crystal, symmetry, theory, formation energy [eV atom⁻¹]
Sc2CoInC, #123, r²SCAN, -0.5
Fr3NaBr4, #65, r2SCAN+rVV10, -1.8
K3DyY2O6, #12, r²SCAN, -3.0
Pd9Al2Sn, #123, r²SCAN, -0.6
Na2ThTe3, #12, r2SCAN+rVV10, -1.4
Y3Pt2Sn4, #12, r²SCAN, -0.8
Na2ZnSiTe4, #121, r2SCAN+rVV10, -0.6
Sc2MoNi9, #123, r²SCAN, -0.3
TaFeRuGa, F-43m, r²SCAN, -0.4
Tl2Ti2O7, #12, r²SCAN, -2.1
Hg2H2F7, #2, r2SCAN+rVV10, -1.5
MgGaAlO4, #91, r²SCAN, -2.8
C14H11BrO2S, #4, r2SCAN+rVV10, -0.1
Ga8Al3, #12, r²SCAN, 0.1
Ba7Ga4Ge9, Fmm2, r²SCAN, -0.6
Ru5RhAl6, #65, r²SCAN, -0.8